First-principles data

r2SCAN+rVV10 run on Si(111), with one F on each top Si atom, etch step Cl2(g) → Cl (on a further Si) + Cl (on a further Si), with the surface's Si-Si and Si-Si parted, and Si-F formed (the first reaction of Cl2 near the Si-Si back bond of (*Si)SiF3; once the site has reacted with 2 F2), 1.15 nm² cell (remark: a ligand bridges two atoms, which the equation doesn't show; an adsorbed atom starts beneath the surface) finished: change in surface-normal dipole per cell with products adsorbed vs. the pre-reaction surface (outward positive) = 0.18 e Å
r2SCAN+rVV10 run on (101)-oriented SiO2 in the alpha-cristobalite phase with 4.9 surface F atoms per nm², etch step (*O)3SiF + H(g) → (*O)2SiF• + *OH (H• breaking the Si-O back bond, from the O side), cell area 1.63 nm² finished: change in surface-normal dipole per cell with products adsorbed vs. the pre-reaction surface (outward positive) = 0.11 e Å
r2SCAN+rVV10 run on Ge(110), with one H on each top Ge atom, etch step (*Ge)(*GeH)2Ge• + C2F6(g) → (*Ge)(*GeH)2GeF + CF3(CF2)(g) (the dangling bond taking F from C2F6), 1.36 nm² cell finished: change in outward dipole moment per cell from the initial surface to the transition state = -0.04 e Å, Hirshfeld charge on the reacting Ge atom at the transition state = 0.10 e, Hirshfeld charge on the reacting F atom at the transition state = -0.19 e, Hirshfeld charge on the reacting C atom at the transition state = 0.21 e, change in supercell dipole along the outward surface normal, from the pre-reaction surface to the post-reaction surface free of gaseous products = -0.14 e Å